TASK run on oxygen vacancy near the a-SiO2/a-InGaZnO4 interface (model 2), distance from interface 2 into the amorphous InGaZnO4: 3.4 Å (remark: one site in one model; a metastable level in HSE06; the same calculation in HSE06 missed its lab check) finished: thermodynamic transition level ε(+1/0) relative to the valence band maximum of amorphous InGaZnO4 = 1.23 eV
r²SCAN run on V_O + N near the interface of a-Al2O3 on a-InGaZnO4, distance from interface 1 into the amorphous InGaZnO4: 1.5 Å (remark: one site in one model; the glass itself may hold the carrier; the passivant doesn't stay bonded at the defect; the defect moves or rebonds away from this site; its depth differs with its charge; the same calculation in HSE06 missed its lab check) finished: thermodynamic transition level ε(+4/+2) relative to the valence band maximum of amorphous InGaZnO4 = 0.75 eV
TASK run on V_O + H near the interface of a-HfO2 on a-InGaZnO4, distance from interface 1 into the amorphous HfO2: 1.9 Å (remark: one site in one model; one charge is only metastable; the passivant doesn't stay bonded at the defect; includes a wider rearrangement of the stack; the same calculation in HSE06 missed its lab check) finished: thermodynamic transition level ε(+3/+1) relative to the valence band maximum of amorphous InGaZnO4 = 3.00 eV